{"formula": "CoNiAs2", "sg": "#58", "xc": "PBEsol", "volume [Å³/atom]": 14}
{"formula": "InGaPAs(11-20)", "sg": "#160", "case": "4.1-Å-thick slab", "xc": "HSE06", "calculated band gap [eV]": 2.5}
{"formula": "W2TaMoGe2Si6", "sg": "#107", "xc": "PBEsol", "density [g/cm³]": 9.486, "mean distance to the nearest neighbour [Å]": 2.620, "lattice constant a [Å]": 4.577, "lattice constant c [Å]": 16.01, "mean distance from Mo to its 10 nearest neighbours [Å]": 2.665, "mean distance from Ta to its 10 nearest neighbours [Å]": 2.665}
{"formula": "B4N2PAs(11-20)", "sg": "#156", "case": "4.4-Å-thick slab", "xc": "r2SCAN", "work function [eV]": 5.2}
{"formula": "CdZnO2", "sg": "#166", "xc": "PBEsol", "lattice constant a [Å]": 3.160, "lattice constant c [Å]": 15.73, "density [g/cm³]": 7.682, "mean distance to the nearest neighbour [Å]": 2.206, "mean distance from Cd to its 6 nearest neighbours [Å]": 2.339}
{"formula": "SnSi", "sg": "Pmma", "case": "(100) surface, 8.6 Å film, hydrogen-capped", "xc": "PBE", "calculated band gap [eV]": 0.0}
{"formula": "Pd", "sg": "Fm-3m", "case": "(111) surface, 9.0 Å film", "xc": "PBE", "density of states within about 0.2 eV of the Fermi level [states/eV per atom]": 2.183}
{"formula": "In2GaPAs2", "sg": "P3m1", "case": "(11-20) surface, 8.4 Å film", "xc": "PBE", "mean distance to the nearest neighbour [Å]": 2.522, "distance between the film's outermost nuclei [Å]": 7.204, "shortest distance between two atoms [Å]": 2.383}
{"formula": "antiperovskite Ca3PbO", "sg": "Pm-3m", "xc": "PBEsol", "highest zone-centre vibration of the computed cell [cm⁻¹]": 286.4}
{"formula": "HfTiN", "sg": "#65", "case": "neutral Ti on the Hf site, pure-element reservoirs, 24-atom supercell", "xc": "MS2", "remark": "doubtful: it includes the strain energy of another functional's geometry", "formation energy [eV]": 0.1}
{"formula": "AlGaF6", "sg": "R-3", "xc": "PBE", "mean electronic relative permittivity": 2.106, "long-wavelength refractive index (mean over directions)": 1.451, "birefringence (extraordinary less ordinary index)": 0.003}
{"formula": "HfSn2Te6", "case": "atomically thin sheet", "xc": "LDA", "density of states within about 0.4 eV of the Fermi level [states/eV per atom]": 0.405}